Simulation summary

Crystal	System	Functional	Remark	ΔE_bulk of the parent phase relative to the m-phase (P21/c) [meV per cation]
slab model of the tetragonal HfO2 (101) surface (P42/nmc, free-standing, 5 cation layers)	5 adsorbed H2O per face per 45 Å² surface unit cell, indices based on a 3.6 × 3.6 × 5.2 Å unit cell	one-shot HSE06 on r²SCAN+rVV10 orbitals and geometries	not checked against measurements	155.5
slab model of the tetragonal Hf0.5Zr0.5O2 (101) surface (P42/nmc, free-standing, 2 cation layers)	indexed on a 3.6 × 3.6 × 5.2 Å cell, Hf and Zr in alternate planes, in-plane lattice relaxed, with areas as cut, bare	PBEsol on r²SCAN+rVV10 geometries	not checked against measurements	106.6